PBEsol on HSE06 geometries run on 4H-SiC, Au replacing Si (AuSi), 4H polytype, charge 0, spin 3/2, on the hexagonal site of Si, about C3v symmetry, nucleus: C with 4 Si at 1.87 to 1.89 Å, 4.8 Å from the atom with the most spin, mean of 3 alike finished: isotropic ¹³C hyperfine coupling constant = 3.48 MHz, ¹³C anisotropic hyperfine parameter b (A∥ = a + 2b) = 1.05 MHz, spin-up minus spin-down electron count in the atom's Voronoi cell = 0.029 electrons
optB88-vdW//rev-vdW-DF2 run on the reaction Ni(CH2CHCH2)2* → Ni(CH2CHCH2)(CH2CHCH)* + H* on Si-terminated NiSi2(111) precovered with 7.8 H per nm², 1.15 nm² cell (remark: the same calculation in rev-vdW-DF2 missed its lab check on clean surfaces' barriers; the barrier may be too high, as the path starts above the reactants' lowest state; the layer rearranges into a higher form than its reference, and a lower one may exist) finished: transition-state energy relative to the gas-phase reactant = 0.38 eV, coverage-induced shift of the transition-state energy from its clean-surface value, both relative to the gas phase = 1.98 eV